Simulation summary

[rMS-RPBEl] Cd6S4SeTe (space group R3), Hg substituting for Cd (next to 3 S and 1 Se), 1 in 12: substitution energy = 0.98 eV
[r2SCAN] Mo3Co (space group Pm-3n), Ni substituting for Co, 1 in 8 (remark: doubtful: it includes the strain energy of another functional's geometry): substitution energy = -0.14 eV
[rev-vdW-DF2] WSSe (space group P-6m2), N substituting for S, 1 in 8: substitution energy = 1.60 eV
[PBEsol] triclinic Pb2CdSn3S6 (space group P-1), aluminum on the cadmium site (Al_Cd), 1 out of 4 (remark: doubtful): substitution energy = -0.48 eV
[PET-OMAD-S (machine-learned potential)] triclinic Hg2Zn5Se2Te5 (space group P1), aluminum on the mercury site (Al_Hg) (next to 4 Te), 1 out of 4: substitution energy = -0.47 eV
[r2SCAN] CuAl2-type Ta2Ni, iron on the nickel site (Fe_Ni), 1 out of 8: substitution energy = 0.74 eV
[HSE06] orthorhombic BaSc2ZrO6 (space group Pmn2_1), yttrium on the barium site (Y_Ba), 1 out of 4: substitution energy = 0.07 eV
[PBEsol] Ti3B4 (space group C2/m), Na substituting for Ti (7-fold site), 1 in 15: substitution energy = 5.13 eV